Q: What does r2SCAN+U give for LiCaCrF6 (space group P-31c)?
A: The mean Bader effective charge QB of Li is 0.92 e, the mean Bader effective charge QB of Ca is 1.72 e, the mean Bader effective charge QB of Cr is 2.06 e and the mean Bader effective charge QB of F is -0.78 e.